Calculated properties

InGaZnO4 quenched into the amorphous state at 3 K ps⁻¹, Ga atom (bonded to 5 O; 3.91 Å from the defect) at an O vacancy holding one H (charge +1; as H on metal; the missing O was bonded to 1 In, 1 Ga and 2 Zn; nearest metals Ga at 1.9 Å, Zn at 2.1 Å, Zn at 2.5 Å, In at 2.6 Å and Ga at 3.5 Å); HSE06 on r²SCAN geometries (remark: such values missed their lab check; a learned potential made the glass); quadrupole interaction constant C_Q of the ⁷¹Ga nucleus: 19.2 MHz